| Compound | Space group | Theory | Result |
|---|---|---|---|
| C$_{10}$H$_{13}$NO$_5$ | P$\bar{1}$ | r2SCAN+rVV10 | per-atom electron population of the occupied C(2p) states 2.6; occupied C 2p band centre relative to the VBM -4.52 eV; per-atom electron population of the occupied H(1s) states 0.6; occupied H 1s band centre relative to the VBM -5.77 eV; per-atom electron population of the occupied O(2p) states 4.7; occupied O 2p band centre relative to the VBM -3.31 eV |
| TaVBr6 | P-31m | HSE06 | calculated lowest direct bandgap 1.14 eV |
| Co$_3$Pt | I4/mmm | r2SCAN | ρλ product along the least favorable axis 9.47 ×10⁻¹⁶ Ω m²; transport spin polarisation 49 % |
| TlNbOBr$_4$ | C2 | r2SCAN+SOC | spin splitting ΔE$_{VB}$ 0.00 meV; valence-band spin-splitting strength α$_v$ 0.05 eV Å; spin-orbit-induced spin splitting in the conduction band 1 meV |